Computed values

sodium cobalt zirconium fluoride NaCoZrF7 in #63 / r²SCAN / largest on-site spin moment 2.760 Bohr magnetons
C2 N3 V5 in #166, under 8 GPa / vdW-DF-cx / density of electronic states g(E) within roughly 0.2 eV on either side of the Fermi level 0.601 states/eV per atom
C1 Si1 in #44 / GGA-PBE / density of electronic states g(E) within roughly 0.2 eV on either side of the Fermi level 0.210 states/eV per atom
zincblende SiGe in #216, (110) in-plane biaxial strain of +1.6% / Tersoff (force field) / strain energy 6.276 meV per atom / average in-plane normal stress (+ tensile, − compressive) 2.880 GPa
molybdenum rhenium sulfide MoReS4, isolated sheet / r²SCAN / WF 4.55 eV
C15 NaPt2, under 2.5 GPa / GGA-PBEsol / density of electronic states g(E) within roughly 0.2 eV on either side of the Fermi level 0.375 states/eV per atom
tantalum niobium nitride Ta3Nb5N8 in #44 / GGA-PBE / lattice constant a 2.979 Å / b 22.36 Å / c-axis lattice parameter 5.157 Å / mass per unit volume 10.82 g/cm3 / average nearest-neighbor distance 2.206 Å / minimum first-shell distance around Nb 2.215 Å
Ag2 Cu2 F1 P1 in #99, under 10 GPa / GGA-PBE / density of electronic states g(E) within roughly 0.2 eV on either side of the Fermi level 0.236 states/eV per atom
tungsten molybdenum selenide WMoSe4 in #187, (0001) in-plane biaxial strain of -1.2% / PBE+D3(BJ) / lowest zone-center optical phonon frequency (negative if imaginary) 29.47 cm^-1
barium strontium ruthenium oxide BaSrRu2O6 in #44, uniaxial [010] strain of +1.5% / AM05 / magnetization M 0.23 μB per atom
SiO2 in P6222 / GGA-PBE (remark: doubtful: it includes the strain energy of another functional's geometry) / energy relative to the P6322 phase 8.01 meV per atom
tin zinc telluride SnZn2Te3 in #139 / GGA-PBE / volume 26.8 Å³/atom
aluminum tantalum oxide AlTaO4 in #65, (100) in-plane biaxial strain of +1% / GGA-PBE / lattice constant a 6.428 Å / b 6.655 Å / c-axis lattice parameter 3.034 Å / mass per unit volume 6.957 g/cm3 / average nearest-neighbor distance 1.975 Å / minimum first-shell distance around Al 1.951 Å; vs experiment: unstrained AlTaO4 (alumotantite, Pbcn): density 7.47 g/cm³
molybdenum tin selenide MoSn2Se6 in #12 / MACE-MPA-0 (machine-learned potential) (remark: doubtful: it includes the strain energy of another functional's geometry) / formation energy from the elements -0.31 eV atom⁻¹
Ge1 O8 Si2 Sn1 in #5, uniaxial [010] strain of +3.6%, laterally clamped / HSE / calculated energy gap 5.31 eV
tungsten molybdenum nitride WMoN2 in #156, under +4.5% shear between [1-100] and [11-20] / r²SCAN / average nearest-neighbor distance 2.145 Å / minimum first-shell distance around W 2.110 Å / maximum first-shell bond length around tungsten 2.269 Å
magnesium cadmium zinc oxide MgCdZnO3 in #156 / PBE0 / calculated energy gap 3.23 eV
MnCoN in Pnma / GGA-PBEsol / density of electronic states g(E) within roughly 0.4 eV on either side of the Fermi level 0.911 states/eV per atom / spin polarization ratio near the Fermi energy -5.07 % / largest on-site spin moment 2.234 Bohr magnetons
F1 H1 Sr1 in #216 / PET-OMAD-S+D3(BJ) (machine-learned potential) / volume 15.5 Å³/atom
rubidium indium copper chloride Rb2InCuCl6 in #225, (001) in-plane biaxial strain of -1.2% / PET-OMAD-S (machine-learned potential) / strain energy 1.023 meV per atom / average in-plane normal stress (+ tensile, − compressive) -0.611 GPa
PbTiO3 in Amm2 / r²SCAN / calculated energy gap 2.48 eV
Ru8CuAl7 in I4/mmm, +1% biaxial strain in the (001) plane / r²SCAN / volume 13.3 Å³/atom
cubic double perovskite Ba2YBiO6 / GGA-PBEsol / bulk modulus 127 GPa
Ti2SSe3 in P3m1 / r²SCAN+rVV10 / volume 21.7 Å³/atom